DFT results

r2SCAN-D4//ωB97X-D3(BJ) run on post-reaction complex for the gas-phase silyl transfer SnCl2 + Si2H6 → Sn(SiH3)Cl + SiH3Cl, S = 0 (remark: not checked against measurements) finished: enthalpy at 298 K relative to the separated reactants = 18.9 kJ/mol